With r²SCAN, we obtain for WFeRh2 in I4/mmm, #139 an unscreened plasma frequency of 5.82 eV, a root-mean-square Fermi velocity of 5.55 ×10⁵ m/s, a bulk resistivity × electron mean free path of 8.75 ×10⁻¹⁶ Ω m², a minimum unscreened plasma frequency of 5.76 eV, a largest intraband plasma frequency of 5.94 eV and a ρ × λ (best axis) of 8.66 ×10⁻¹⁶ Ω m².